{"formula": "tetragonal OsGa3", "sg": "P4_2/mnm", "xc": "DFT-HSE06", "computed band gap [eV]": 1.15}
{"formula": "eta-carbide-type W3Co3N", "xc": "DFT-r2SCAN", "computed band gap [eV]": 0.00}
{"formula": "monoclinic Ga2Si2O7", "sg": "C2/c", "xc": "DD-r2SCANH with spin-orbit coupling", "computed band gap [eV]": 7.96}
{"formula": "orthorhombic Ca2BiO2(AsO4)", "sg": "Cmc2_1", "xc": "r2SCAN+rVV10", "computed band gap [eV]": 3.73}
{"formula": "rhombohedral silver orthothioarsenite", "sg": "R3c", "experimental value": "band gap = 2.0 eV (approximate)", "xc": "DFT-HSE06", "computed band gap [eV]": 1.90}
{"formula": "hexagonal BaAlO(BO3)", "sg": "P-6", "xc": "r2SCAN+rVV10", "computed band gap [eV]": 4.53}
{"formula": "trigonal KSbTeO6", "sg": "P-31c", "xc": "DFT-HSE06", "computed band gap [eV]": 4.61}
{"formula": "zinc-blende iron mononitride", "sg": "F-43m", "xc": "DFT-PBEsol", "computed band gap [eV]": 0.00}
{"formula": "tetragonal Ag2CdSiTe4", "sg": "I-42m", "xc": "DFT-HSE06", "computed band gap [eV]": 1.10}
{"formula": "monoclinic SbTeSe3", "sg": "P2_1/m", "xc": "DFT-HSE06", "computed band gap [eV]": 0.00}
{"formula": "monoclinic PbI2Cl2", "sg": "C2/c", "xc": "r2SCAN+rVV10", "computed band gap [eV]": 1.35}
{"formula": "monoclinic K3FeO3", "sg": "C2/m", "xc": "r2SCANh", "computed band gap [eV]": 3.28}
{"formula": "orthorhombic Tl2Sr2O5", "sg": "Ima2", "case": "start: HSE06", "xc": "GW (G0W0 from HSE06)", "computed band gap [eV]": 0.91}
{"formula": "KNa(OH)2", "sg": "P21/m", "xc": "DFT-HSE06", "computed band gap [eV]": 5.08}
{"formula": "tetragonal ordered GaSb0.5P0.5", "sg": "I-42d", "xc": "DFT-HSE06", "computed band gap [eV]": 1.60}
{"formula": "monoclinic Li2In(HPO4)(PO4)", "sg": "P2_1", "xc": "DFT-HSE06", "computed band gap [eV]": 6.14}